{"formula": "GeO₆Si₂", "sg": "C222", "case": "(100) biaxial strain, ε = -1%", "xc": "PBEsol", "remark": "doubtful", "shortest Ge–neighbor distance in the first coordination shell [Å]": 1.746, "maximum first-shell Ge–neighbour separation r_max [Å]": 1.746}